DFT results

tetragonal Ni3Ca2P4 (space group P-4m2, #115) was studied in r2SCAN, where its formation energy per atom equals -0.91 eV/atom.
TiRhCuGa (space group F-43m) was studied in r2SCAN, where its wavelength at the reflectance minimum equals 470 nm and its reflectance at the dip equals 44 %.
orthorhombic ordered Ba0.5Sr0.5Cu5 (space group Pmmm, #47) was studied in r2SCAN, where its average volume per atom equals 16.1 Å³/atom.
Within r2SCAN, orthorhombic ordered Mg7Ga0.5Al0.5 (space group Amm2, #38) is found to have a C11 of 78.4 GPa, a C12 of 26.3 GPa, a C13 of 24.1 GPa, a C22 of 66.1 GPa, a C23 of 35.2 GPa and a C33 of 68.6 GPa.